DFT results

At the rev-vdW-DF2 level, NCCN* on Rh(211) shows a closest N(ads)–Rh(surf) contact of 1.97 Å, a closest C(ads)–Rh(surf) contact of 2.03 Å, a largest N-C bond length inside the adsorbate of 1.34 Å and a r(C–C) within the adsorbate of 1.43 Å.